With rev-vdW-DF2, we obtain for SiClI$_{3}$* → SiClI$_{2}$* + I* on Co/Si-terminated CoSi(100) a d$_{TS}$(Si-I), breaking bond of 3.52 Å, a transition-state imaginary-mode wavenumber with immobile slab atoms, sign dropped of 22 1/cm, a Q$_{ads}$^TS (Bader, net) of -0.44 e and a ZPE correction to E$_{a}$,fwd of 0.00 eV.

Calculations on SiI$_{3}$OC(CH$_{3}$)(CHC(CH$_{3}$)(O))* → SiI$_{2}$OC(CH$_{3}$)(CHC(CH$_{3}$)(O))* + I* on the Ru/Si-terminated (110) surface of CsCl-type RuSi with rev-vdW-DF2 (remark: it probably has a faster way to split) yield a d$_{TS}$(Si-I), breaking bond of 2.76 Å, a transition-state imaginary-mode wavenumber with immobile slab atoms, sign dropped of 32 1/cm, a Q$_{ads}$^TS (Bader, net) of -0.94 e and a ZPE correction to E$_{a}$,fwd of -0.02 eV.

With rev-vdW-DF2, we obtain for the surface reaction SiH$_{3}$I(ads) → SiH$_{3}$(ads) + I(ads) on C49-TiSi$_{2}$(021) with Si termination (lattice parameters a < c < b) (remark: it probably has a faster way to split; the saddle is mainly another motion than the bond's breaking; further bonds break past the saddle) a d$_{TS}$(Si-I), breaking bond of 2.51 Å, a transition-state imaginary-mode wavenumber with immobile slab atoms, sign dropped of 5 1/cm, a Q$_{ads}$^TS (Bader, net) of -0.26 e and a ZPE correction to E$_{a}$,fwd of -0.02 eV.

Calculations on *SiI$_{2}$ → *SiI + *I on t-WSi$_{2}$(112) (tetragonal phase, Si-terminated) with rev-vdW-DF2 (remark: the saddle is mainly another motion than the bond's breaking) yield a d$_{TS}$(Si-I), breaking bond of 2.63 Å, a transition-state imaginary-mode wavenumber with immobile slab atoms, sign dropped of 19 1/cm, a Q$_{ads}$^TS (Bader, net) of -0.25 e and a ZPE correction to E$_{a}$,fwd of -0.01 eV.

Calculations on the reaction SiF3I* → SiF3* + I* on Si-terminated hexagonal MoSi2(10-11) with rev-vdW-DF2 yield a d$_{TS}$(Si-I), breaking bond of 2.57 Å, a transition-state imaginary-mode wavenumber with immobile slab atoms, sign dropped of 71 1/cm, a Q$_{ads}$^TS (Bader, net) of -0.13 e and a ZPE correction to E$_{a}$,fwd of -0.02 eV.

With rev-vdW-DF2, we obtain for the reaction SiI* + H* → HI* + Si* on Si-terminated NbSi$_{2}$(10-12) (remark: the saddle is mainly another motion than the bond's breaking) a d$_{TS}$(Si-I), breaking bond of 3.57 Å, an I···H distance in the TS geometry (bond making) of 1.66 Å, a transition-state imaginary-mode wavenumber with immobile slab atoms, sign dropped of 257 1/cm, a Q$_{ads}$^TS (Bader, net) of -0.18 e and a ZPE correction to E$_{a}$,fwd of -0.06 eV.

With rev-vdW-DF2, we obtain for dissociation of adsorbed SiH$_{2}$I into SiH$_{2}$* and I* on Si-terminated CoSi$_{2}$(111) a d$_{TS}$(Si-I), breaking bond of 2.80 Å, a transition-state imaginary-mode wavenumber with immobile slab atoms, sign dropped of 30 1/cm, a Q$_{ads}$^TS (Bader, net) of 0.01 e and a ZPE correction to E$_{a}$,fwd of -0.01 eV.

Calculations on SiI* → I* + Si* on the Si-terminated (10-12) surface of TaSi$_{2}$ with rev-vdW-DF2 (remark: the saddle is mainly another motion than the bond's breaking) yield a d$_{TS}$(Si-I), breaking bond of 2.62 Å, a transition-state imaginary-mode wavenumber with immobile slab atoms, sign dropped of 29 1/cm, a Q$_{ads}$^TS (Bader, net) of -0.39 e and a ZPE correction to E$_{a}$,fwd of -0.01 eV.

With rev-vdW-DF2, we obtain for bond scission in SiHI* yielding SiH* + I* on Si-terminated TiSi(210) (axes chosen so that b < c < a) (remark: the saddle has no imaginary mode on a rigid slab) a d$_{TS}$(Si-I), breaking bond of 3.14 Å, a Q$_{ads}$^TS (Bader, net) of -0.61 e and a ZPE correction to E$_{a}$,fwd of -0.01 eV.

Calculations on the reaction SiI* → I* + Si* on Ni-terminated δ-Ni2Si(100) (axes b < a < c) with rev-vdW-DF2 yield a d$_{TS}$(Si-I), breaking bond of 3.75 Å, a transition-state imaginary-mode wavenumber with immobile slab atoms, sign dropped of 34 1/cm, a Q$_{ads}$^TS (Bader, net) of 0.21 e and a ZPE correction to E$_{a}$,fwd of 0.00 eV.

Calculations on loss of one I from SiIOC(CH$_{3}$)(CHC(CH$_{3}$)(O))* to form SiOC(CH$_{3}$)(CHC(CH$_{3}$)(O))* and I* on Si-terminated NiSi$_{2}$(111) with rev-vdW-DF2 (remark: close to its periodic image, so may depend on the cell's size) yield a d$_{TS}$(Si-I), breaking bond of 3.07 Å, a transition-state imaginary-mode wavenumber with immobile slab atoms, sign dropped of 42 1/cm, a Q$_{ads}$^TS (Bader, net) of -1.38 e and a ZPE correction to E$_{a}$,fwd of -0.01 eV.

With rev-vdW-DF2, we obtain for the reaction SiClI* → SiCl* + I* on Si-terminated ZrSi2(021) (axes c < a < b) a d$_{TS}$(Si-I), breaking bond of 3.01 Å, a transition-state imaginary-mode wavenumber with immobile slab atoms, sign dropped of 54 1/cm, a Q$_{ads}$^TS (Bader, net) of -0.55 e and a ZPE correction to E$_{a}$,fwd of -0.01 eV.